* CdHgSeTe (R3m): DFT (PBEsol) incompressibility 46 GPa
* rock-salt lanthanum monotelluride: DFT-LDA incompressibility 67 GPa; vs experimental value: bulk modulus 60.6 GPa